Calculated properties

* orthorhombic Na3Ca2BiO6 in No. 70, (0 0 1)-oriented surface, 14.9 Å thick: HSE06 ionization energy 5.1 eV
* tetragonal MgZn2S3 in No. 119, (1 0 0)-oriented surface, 3.8 Å thick: PBEsol ionization energy 6.3 eV
* trigonal InGaP2 in No. 156, (11-20)-oriented surface, 6.0 Å thick: HSE06@PBE ionization energy 6.0 eV
* CaZrO3 in Cmcm, (010) surface, 10.3 Å film: r2SCAN ionization energy 3.3 eV
* monoclinic Hf2ZrSnS8 in No. 6, freestanding sheet, number of layers: 2: TM ionization energy 6.6 eV
* Pb2RuBiO6 in P21/c, (001) surface, 4.2 Å film: HSE06 (remark: not the ground state) ionization energy 4.7 eV
* trigonal SrRuOsO6 in No. 149, (11-20)-oriented surface, 10.5 Å thick: HSE06 (remark: doubtful) ionization energy 5.5 eV
* monoclinic lanthanum orthoantimonate in No. 15, (0 0 1)-oriented surface, 6.1 Å thick: optB88-vdW ionization energy 5.7 eV
* In4S2Se3Te, sheet: r²SCAN+SOC (remark: doubtful) ionization energy 6.0 eV
* β-lithium aluminium hydride, (0 0 1)-oriented surface, 5.2 Å thick: HLE16 ionization energy 7.9 eV
* tetragonal Hg2SiS4 in No. 121, (1 0 0)-oriented surface, 8.7 Å thick: r2SCAN ionization energy 6.5 eV
* BaBF5 in Pmn21, (100) surface, 7.4 Å film: PBEsol+D3 ionization energy 7.6 eV
* monoclinic ZrTeS4 in No. 10, freestanding sheet, number of layers: 3: LDA ionization energy 6.1 eV
* SnGe8C in R3m, (11-20) surface, 7.9 Å film: HSE06 ionization energy 4.7 eV
* K2NiO2, (110) film, about 11 Å thick: N12-SX ionization energy 5.2 eV
* ThCu2P2 in P-3m1, (11-20) surface, 5.9 Å film: r2SCAN ionization energy 3.7 eV